r²SCAN predicts that Ru5Ni2Si4 [P3m1] has a density of states within about 0.4 eV of the Fermi energy of 0.632 states/eV per atom.
rev-vdW-DF2 gives trigonal SnMo3S2Te6 [P3m1] a density of states within about 0.4 eV of the Fermi energy of 0.283 states/eV per atom.
rev-vdW-DF2 predicts that TiMo3Se5Te3 [Cm] (+2.25% biaxial strain in the (100) plane) has a density of states within about 0.4 eV of the Fermi energy of 0.416 states/eV per atom, a strain-induced change in total energy of 9.933 meV atom⁻¹ and a mean biaxial stress (tension positive) of 3.063 GPa.
PBEsol gives monoclinic Ge5Si4C3 [Pm] (+3.6% shear deformation between [001] and [010]) a density of states within about 0.4 eV of the Fermi energy of 0.117 states/eV per atom, a strain-induced change in total energy of 4.225 meV atom⁻¹ and a shearing stress of 2.295 GPa.
MS2 predicts that Ge4Si5C3 [Cm] (at 4 GPa) has a density of states within about 0.4 eV of the Fermi energy of 0.259 states/eV per atom.
rVV10 predicts that Ti2ZrMoS8 [P2/m] has a density of states within about 0.4 eV of the Fermi energy of 0.421 states/eV per atom, a DOS spin polarization near EF of 6.36 % and a largest single-site spin moment (m_max) of 0.564 μ_B.
PBEsol gives monoclinic InSnSb [Cm] a density of states within about 0.4 eV of the Fermi energy of 0.452 states/eV per atom.
PBEsol predicts that Pb3CdS4 [I4/mmm] has a density of states within about 0.4 eV of the Fermi energy of 0.063 states/eV per atom and an energy relative to the P4/mmm ordering of 4.500 meV atom⁻¹.